Simulation summary

DFT (PBEsol) predicts that CuCrTe$_{4}$ (P2/m) has a lowest q = 0 optical phonon frequency ν$_{opt}$ (minus sign if imaginary) of 52.90 1/cm.
v2-sregTM gives BiCuOTe (P4/nmm) (ε_[100] = +1.5%, uniaxial) a D(E) averaged from about 0.2 eV below to about 0.2 eV above E$_{F}$ of 0.079 states/eV per atom.
rVV10 predicts that TaMo$_{3}$Se$_{6}$Te$_{2}$ (P2/m) (remark: without LO-TO splitting) has a highest optical phonon frequency at Γ of 274 1/cm.
HSE06+D3 gives Ga$_{2}$TeSe (R3m) (+1.5% biaxial strain parallel to (0001)) a strain perpendicular to the (0001) plane of -2.186 %.